TaNiAl2 [P4/mmm, tetragonal] by DFT (PBEsol) → resistivity times mean free path, ρλ (mean over directions) 11.95 10⁻¹⁶ Ω m², resistivity times mean free path, ρλ (in the basal plane) 11.14 10⁻¹⁶ Ω m², resistivity times mean free path, ρλ (along c) 13.99 10⁻¹⁶ Ω m², Poisson's ratio (Hill average) 0.282, longitudinal speed of sound in a polycrystal 5.731 km/s, transverse speed of sound in a polycrystal 3.159 km/s
Zr2PdIn [P4/mmm, tetragonal] by DFT (PBEsol) → resistivity times mean free path, ρλ (mean over directions) 12.46 10⁻¹⁶ Ω m², resistivity times mean free path, ρλ (in the basal plane) 11.91 10⁻¹⁶ Ω m², resistivity times mean free path, ρλ (along c) 13.74 10⁻¹⁶ Ω m², Poisson's ratio (Hill average) 0.328, longitudinal speed of sound in a polycrystal 4.604 km/s, transverse speed of sound in a polycrystal 2.330 km/s